DFT results

Q: What does LDA give for ScSbSe2Te (space group R3m, rhombohedral)?
A: The average electron effective mass is 0.59 mₑ.